r²SCAN predicts that Ti4GeC3 in P63/mmc has a Drude plasma frequency of 3.8 eV, a square root of the mean-square Fermi velocity of 0.46 ×10⁶ m/s, a total DOS at the Fermi level (both spins) of 0.32 per eV per atom, an electron-phonon coupling strength of 0.30, a transport electron-phonon coupling constant of 0.34 and an energy below which phonons contribute 50% of the transport coupling constant λtr of 33 meV.

r²SCAN predicts that SrAg2Al5 in Immm has a Drude plasma frequency in the a direction of 6.4 eV, an ωp (E ∥ b) of 4.6 eV and a plasma energy along the c axis of 4.9 eV.

r²SCAN gives Sc2Mg2Ag in I4/mmm a Drude plasma frequency in the a direction of 4.3 eV and a plasma energy along the c axis of 3.6 eV.

PBEsol + SOC predicts that BaPtGe3 in I4mm has a Drude plasma frequency of 4.4 eV, a square root of the mean-square Fermi velocity of 0.72 ×10⁶ m/s, a total DOS at the Fermi level (both spins) of 0.30 per eV per atom, an electron-phonon coupling strength of 0.35, a transport electron-phonon coupling constant of 0.34 and an energy below which phonons contribute 50% of the transport coupling constant λtr of 16 meV.

r²SCAN gives HfSiSe in P4/nmm a Drude plasma frequency of 3.5 eV, a square root of the mean-square Fermi velocity of 0.76 ×10⁶ m/s, an ω_log of 14 meV, an Allen–Dynes root-mean-square phonon frequency ω2 of 28 meV, a λ⟨ω²⟩ of 140 meV² and a λ-weighted median phonon energy of 20 meV.

r²SCAN gives HoNiGe3 in Cmmm a Drude plasma frequency of 4.2 eV, a square root of the mean-square Fermi velocity of 0.71 ×10⁶ m/s, a total DOS at the Fermi level (both spins) of 0.24 per eV per atom, an electron-phonon coupling strength of 0.46, a transport electron-phonon coupling constant of 0.45 and an energy below which phonons contribute 50% of the transport coupling constant λtr of 13 meV.

PBEsol + SOC predicts that NbW5 in Cmmm has a Drude plasma frequency in the a direction of 6.8 eV, an ωp (E ∥ b) of 6.6 eV and a plasma energy along the c axis of 6.7 eV.

PBEsol + SOC gives In3Te4 in R-3m a Drude plasma frequency in the a direction of 3.6 eV and a plasma energy along the c axis of 2.3 eV.

r²SCAN gives Zr10Ga6N in P-31m a Drude plasma frequency of 2.5 eV, a square root of the mean-square Fermi velocity of 0.22 ×10⁶ m/s, a total DOS at the Fermi level (both spins) of 0.90 per eV per atom, an electron-phonon coupling strength of 0.89, a transport electron-phonon coupling constant of 0.93 and an energy below which phonons contribute 50% of the transport coupling constant λtr of 14 meV.

r²SCAN predicts that D0a Cu3Al has a Drude plasma frequency of 8.2 eV, a square root of the mean-square Fermi velocity of 1.01 ×10⁶ m/s, an ω_log of 18 meV, an Allen–Dynes root-mean-square phonon frequency ω2 of 23 meV, a λ⟨ω²⟩ of 140 meV² and a λ-weighted median phonon energy of 18 meV.

PBEsol + SOC gives ZrPtCu4 in F-43m a Drude plasma frequency of 2.3 eV, a square root of the mean-square Fermi velocity of 0.34 ×10⁶ m/s, a total DOS at the Fermi level (both spins) of 0.23 per eV per atom, an electron-phonon coupling strength of 0.14, a transport electron-phonon coupling constant of 0.15 and an energy below which phonons contribute 50% of the transport coupling constant λtr of 13 meV.

r²SCAN predicts that Heusler LiNi2Sn has a Drude plasma frequency of 6.5 eV, a square root of the mean-square Fermi velocity of 0.61 ×10⁶ m/s, an ω_log of 8.0 meV, an Allen–Dynes root-mean-square phonon frequency ω2 of 16 meV, a λ⟨ω²⟩ of 90 meV² and a λ-weighted median phonon energy of 9.6 meV.